Simulation summary

hydroxylated monoclinic HfO2(-111) slab with a terminal OH density of 2.3 nm⁻² and a bridging OH density of 2.3 nm⁻², reaction aniline → NHPh* + H* (by N-H scission), cell footprint 1.31 nm² by HSE06-D3(BJ)//r2SCAN+rVV10 (remark: r2SCAN+rVV10 missed its lab check on barriers; the adsorbed and transition states count from slightly different forms of the surface; the reference surface relaxed to a lower form; the surface rearranged as it relaxed) -> activation barrier (from the adsorbed state) 0.87 eV
otherwise H-passivated Si(110) surface, reaction SiCl3* + H* → SiCl2* + HCl(g) (elimination from an adsorbed fragment; the group's Cl leaves with the other site's H, and its Si atom bonds to that site) at two bonded surface atoms (Si-SiCl3 and Si-H), calculated in a cell of 1.25 square nanometers by rev-vdW-DF2//r2SCAN+rVV10 (remark: not checked against measurements) -> activation barrier 2.82 eV, reverse barrier (from the adsorbed products) 0.63 eV
H-precovered In0.25Ga0.75N(0001), reaction site excepted, reaction NH3(g) + CH3* → NH2* + CH4(g) (exchange with a surface group; the molecule's H atom bonds to the surface group's C atom, and the rest of the molecule stays on the surface) at a surface Ga atom, θ_H = 0.75 ML, neighbouring Ga site occupied by H, cell area 1.11 nm² by r2SCAN+rVV10 (remark: not checked against measurements; one random arrangement of the alloy) -> activation barrier (from the adsorbed state) 1.46 eV, transition-state energy (relative to the separated reactants) -0.31 eV, reverse barrier (from the adsorbed products) 0.40 eV
hydroxylated α-cristobalite SiO2(101) with 4.9 single silanols per nm², reaction O-Hf(NEtMe)3* + MeOH → O-Hf(NEtMe)2(OMe)* + HNEtMe (co-reactant's ligand exchange; following O-H* + Hf(NEtMe)4 → O-Hf(NEtMe)3* + HNEtMe; the grafted Hf is bonded to one O and one OH of the surface), cell cross-section 1.63 nm² parallel to the surface by HSE06-D3(BJ)//r2SCAN+rVV10 (remark: r2SCAN+rVV10 missed its lab check on barriers; a barrierless path may exist) -> activation barrier (from the adsorbed state) 0.27 eV, transition-state energy (relative to the separated reactants) -0.55 eV, reverse barrier (from the adsorbed products) 0.41 eV, overall barrier (largest rise from any state to a later one, desorption included) 0.60 eV
H-passivated Si(001)-(2×1) with one P atom immediately below the reaction site, reaction Si3H8(g) + H* → SiH3* + Si2H6(g) (exchange with a surface group; the molecule's Si atom gives one of its own H atoms to the leaving group, and takes the surface's) at a surface Si atom, cell cross-section 2.36 nm² parallel to the surface by HSE06-D3(BJ)//r2SCAN+rVV10 (remark: not checked against measurements; its electronic state is in doubt; other bonds change too) -> activation barrier (from the adsorbed state) 1.78 eV, transition-state energy (relative to the separated reactants) 1.11 eV, reverse barrier (from the adsorbed products) 1.86 eV, overall barrier (largest rise from any state to a later one, desorption included) 1.78 eV
dimerized Si0.5Ge0.5(100)-(2×1) with all dimer atoms singly capped by hydrogen, etch step (*Ge)(*GeH)(*Si)Si(OH) + H2O(g) → (*GeH)(*Si)Si(OH)2 + *GeH (H2O breaking the Si-Ge back bond), initial coordination shell of Si: O at 1.66 Å, Si at 2.36 Å, two Ge at 2.40 and 2.47 Å, rupture of the 2.40 Å bond, supercell area 1.22 nm² by HSE06-D3(BJ)//r2SCAN+rVV10 (remark: r2SCAN+rVV10 missed its lab check on barriers; one random arrangement of the alloy) -> activation barrier (from the adsorbed state) 1.57 eV, transition-state energy (relative to the separated reactants) 1.07 eV, reverse barrier 1.12 eV
Ir (111), bare, reaction BuSH → C4H9S* + H* (by C-H scission; BuSH = butanethiol), cell footprint 1.02 nm² by r2SCAN+rVV10 (remark: this method missed its lab check on barriers) -> activation barrier (from the adsorbed state) 0.74 eV, transition-state energy (relative to the separated reactants) -1.21 eV
bare anatase TiO2(101), etch step *TiF2 + HF(g) → *TiF2-F + H (on 1 O) (HF splitting its H-F bond; once the site has reacted with 2 HF), 1.16 nm² cell by r2SCAN+rVV10 (remark: not checked against measurements; a lower path may exist) -> activation barrier (from the adsorbed state) 0.54 eV, transition-state energy (relative to the separated reactants) -0.21 eV, reverse barrier 0.24 eV
amorphous WO3 with 4.1 OH per nm² (a model of tungsten's native oxide), reaction O-H* + Hf(NMe2)4 → O-Hf(NMe2)3* + HNMe2 (with further changes of bonds; Hf(NMe2)4 = tetrakis(dimethylamido)hafnium), 1.46 nm² cell by r2SCAN+rVV10 (remark: this method missed its lab check on barriers; from a constrained structure, not a true saddle; one patch of a glass that a learned potential made) -> activation barrier (from the adsorbed state) 0.55 eV, transition-state energy (relative to the separated reactants) -1.40 eV
amorphous SiC:H dielectric whose H atomic fraction is 42% (represented by Si40C44H60), reaction Si-C + H2O → Si-OH + H-C of one molecule with one Si-C bond, for the bond with the lowest-lying transition state identified by PBE0-D3(BJ) on r2SCAN+rVV10 geometries (remark: barely checked against measurements; the glass is a bond-switching model; probably about 0.2 eV too low, to judge by coupled cluster on molecules) -> activation barrier (from the molecule's lowest state beside the bond) 0.97 eV
hydrogen-terminated 4H-SiC (000-1) with bilayer-height steps, reaction NH3(g) + H* → NH2* + H2(g) (exchange with a surface group; the two bonds swap partners) at a surface Si atom at a step's edge, cell cross-section 2.62 nm² parallel to the surface by ωB97M-V//r2SCAN+rVV10 (remark: not checked against measurements) -> activation barrier (from the adsorbed state) 2.77 eV, transition-state energy (relative to the separated reactants) 2.53 eV, reverse barrier (from the adsorbed products) 2.97 eV, overall barrier (largest rise from any state to a later one, desorption included) 2.77 eV
W (110), bare, reaction Zr(NMe2)4 → C8H23N4Zr* + H* (by C-H scission; Zr(NMe2)4 = tetrakis(dimethylamido)zirconium), cell footprint 1.13 nm² by rev-vdW-DF2//r2SCAN+rVV10 (remark: r2SCAN+rVV10 missed its lab check on barriers) -> activation barrier (from the adsorbed state) 0.37 eV, transition-state energy (relative to the separated reactants) -3.21 eV
amorphous MoO3, OH coverage 4.1 nm⁻² (native MoOx model), reaction O-H* + Ru(tmm)(CO)3 → O-Ru(CO)3(tmm·H)* (Ru(tmm)(CO)3 = tricarbonyl(trimethylenemethane)ruthenium), cell footprint 1.46 nm² by HSE06-D3(BJ)//r2SCAN+rVV10 (remark: r2SCAN+rVV10 missed its lab check on barriers; one patch of a glass that a learned potential made) -> activation barrier (from the adsorbed state) 0.70 eV, transition-state energy (relative to the separated reactants) -0.02 eV
NH2/NH3-terminated AlN(0001), with NH2 on 3/4 and NH3 on 1/4 of the topmost Al atoms, reaction N-H* + HfCp2Me2 → N-Hf(C5H5)Me2* + CpH (HfCp2Me2 = bis(cyclopentadienyl)dimethylhafnium), cell footprint 1.00 nm² by HSE06-D3(BJ)//r2SCAN+rVV10 (remark: r2SCAN+rVV10 missed its lab check on barriers; crowded by its periodic images; the polar slab has an unscreened field) -> activation barrier (from the adsorbed state) 2.50 eV, transition-state energy (relative to the separated reactants) 1.76 eV
bare Mo(110), reaction RuCpEt(CO)2 → Ru(C5H5)Et(CO)* + CO* (RuCpEt(CO)2 = dicarbonyl(cyclopentadienyl)(ethyl)ruthenium), 1.12 nm² cell by optB88-vdW//r2SCAN+rVV10 (remark: r2SCAN+rVV10 missed its lab check on barriers) -> activation barrier (from the adsorbed state) 0.13 eV, transition-state energy (relative to the separated reactants) -3.56 eV
bare TiN(100), reaction WOCl4 → WOCl3* + Cl*, 1.16 nm² cell by RPBE//r2SCAN+rVV10 (remark: r2SCAN+rVV10 missed its lab check on barriers) -> activation barrier (from the adsorbed state) 0.71 eV, transition-state energy (relative to the separated reactants) -1.86 eV